Simulation summary

[r2SCAN+SOC] lithium lutetium telluride LiLuTe2 (R-3m, no. 166), (11-20) face, slab thickness = 10.5 Å (remark: doubtful: it includes the strain energy of another functional's geometry): surface energy per unit area = 0.66 J m-2
[BEEF-vdW] hafnium nitride HfN, slab model of the (11-20) surface, ~8 Å thick: density of states within about 0.2 eV of the Fermi energy = 0.329 states/eV per atom
[r2SCAN] D022 Al3Ta, silver on the aluminum site (Ag(Al)) (site 1 of 2), 1-in-27 replacement: density of states within about 0.4 eV of the Fermi energy = 0.226 states/eV per atom
[r2SCAN+SOC] tantalum titanium carbide Ta3TiC4 (R-3m, no. 166), (11-20) face, slab thickness = 6.2 Å: density of states within about 0.2 eV of the Fermi energy = 0.422 states/eV per atom
[LDA] cesium mercury fluoride Cs2HgF4 (I4/mmm, no. 139), (001) face, slab thickness = 21.4 Å (remark: doubtful: it includes the strain energy of another functional's geometry): surface energy per unit area = 0.21 J m-2
[HSE06] CaPtAs (Pmc21), (110) surface, 3.9 Å film: ionization potential (IP) = 2.93 eV
[r2SCAN] AlC2Zr3 MAX phase, nitrogen on the carbon site (N(C)), 1-in-16 replacement: substitution energy E_sub = -1.95 eV
[PBEsol] C2Ge3 (Imm2, no. 44): formation enthalpy = 0.48 eV atom⁻¹
[PBEsol] strontium ruthenium rhodium germanide Sr2RuRhGe2 (P-4m2, no. 115), neutral strontium vacancy (V(Sr)), cell size N_atoms = 24: density of states within about 0.4 eV of the Fermi energy = 0.469 states/eV per atom
[HSE06] europium palladium phosphide EuPdP (P6_3/mmc, no. 194), (11-20) face, slab thickness = 6.2 Å: calculated band gap = 0.00 eV
[r2SCAN] scandium gallium aluminum nitride ScGaAlN3 (Cmc2_1, no. 36), neutral scandium self-interstitial (Sc(i)), cell size N_atoms = 24: greatest distance moved by any host atom = 0.916 angstrom
[PBEsol] La-Ag-Cu compound La5Ag4Cu (P4/mmm, no. 123), (110) face, slab thickness = 10.4 Å: calculated band gap = 0.00 eV
[rVV10] titanium telluride TiTe (P4/nmm, no. 129), freestanding sheet, 1L: formation enthalpy = -0.50 eV atom⁻¹
[PBEsol] Nb4Mo (I4/m), (110) surface, 20.6 Å film: surface energy per unit area = 2.67 J m-2
[r2SCAN] Nb-Cr-Al compound Nb2Cr3Al (R-3m, no. 166), neutral niobium on the chromium site (Nb(Cr)), cell size N_atoms = 24: density of states within about 0.4 eV of the Fermi energy = 0.597 states/eV per atom
[rev-vdW-DF2] Sr-Ag-In compound Sr2Ag2In (C2/c, no. 15), (010) face, slab thickness = 12.2 Å: density of states within about 0.2 eV of the Fermi energy = 0.722 states/eV per atom